First-principles data

Calculations on zirconium on the zinc site in ordered Mg<sub>0.5</sub>Zn<sub>0.5</sub>Se (P-4m2) (an ordered alloy) with DD-RSH-CAM yield a distance from the Zr atom to its nearest neighbour, Se (charge +2) of 2.53 Å, a displacement of the Zr atom from the lattice site (charge +2) of 0.01 Å, a distance from the Zr atom to its nearest neighbour, Se (charge +1) of 2.59 Å, a displacement of the Zr atom from the lattice site (charge +1) of 0.01 Å, a distance from the Zr atom to its nearest neighbour, Se (charge 0) of 2.66 Å and a displacement of the Zr atom from the lattice site (charge 0) of 0.01 Å.